{"compound": "cubic FeCrTa2", "space_group": "No. 225", "method": "r²SCAN", "modulus of elasticity in shear [GPa]": 111, "Young's modulus E [GPa]": 287, "Poisson's ratio": 0.29, "crystal density [g/cm3]": 13.7, "bulk modulus B [GPa]": 232, "universal anisotropy index A^U": 0.48}
{"compound": "C12H8Cl2CoN4S2", "space_group": "P-1", "method": "r2SCAN+rVV10 shifted to the HSE06 gap", "index of refraction at 589 nm along a principal axis tilted 35° from a": 1.74, "index of refraction at 589 nm for light polarized 20° from the c-axis": 1.94, "589 nm refractive index along an indicatrix axis inclined at 37° to b": 2.08}
{"compound": "rhombohedral AuPd3Ca2", "space_group": "No. 166", "method": "r²SCAN", "spectral reflectance R(λ) at 450 nm [%]": 52, "spectral reflectance R(λ) at 550 nm [%]": 57, "spectral reflectance R(λ) at 633 nm [%]": 62, "spectral reflectance R(λ) at 650 nm [%]": 62}
{"compound": "double perovskite Mn2NdBaO6", "method": "r2SCAN+U", "imaginary dielectric function ε2 (interband only) at 3 eV": 0.91, "imaginary dielectric function ε2 (interband only) at 5 eV": 4.9}
{"compound": "triclinic Yb2(C2O4)(HPO3)2·4H2O", "space_group": "No. 2", "method": "r2SCAN shifted to the HSE06 gap", "lowest photon energy with direct absorption coefficient α_dir ≥ 1 μm⁻¹ [eV]": 4.74, "calculated absorption onset energy minus bandgap [eV]": 0.07, "lowest photon energy with direct absorption coefficient α_dir ≥ 10 μm⁻¹ [eV]": 8.66, "α at 589 nm (direct transitions only) [per μm]": 0.00, "ideal solar cell efficiency for a 0.5 μm thick absorber with direct absorption only [%]": 0.0}
{"compound": "monoclinic Cu7Pd5", "space_group": "No. 12", "method": "r²SCAN", "electronic DOS at the Fermi energy [per eV per atom]": 0.35}
{"compound": "orthorhombic GaPd8Mn2", "space_group": "No. 71", "method": "r²SCAN", "per-atom electron population of the occupied Mn(3d) states": 5.4, "occupied Mn 3d band center relative to the Fermi level [eV]": -3.01, "per-atom electron population of the occupied Pd(4d) states": 9.4, "occupied Pd 4d band center relative to the Fermi level [eV]": -2.68, "per-atom electron population of the occupied Ga(4s) states": 1.2, "occupied Ga 4s band center relative to the Fermi level [eV]": -6.90}
{"compound": "tetragonal calcium titanium trioxide", "method": "r²SCAN", "pressure coefficient of the band gap dE_g/dP [meV/GPa]": 19.6, "calculated volume deformation potential of the band gap aV [eV]": -3.68, "calculated volume deformation potential of the minimum direct band gap [eV]": -3.65, "bulk modulus B [GPa]": 188, "measured": "CaTiO3 (Pnma): bulk modulus = 176 GPa"}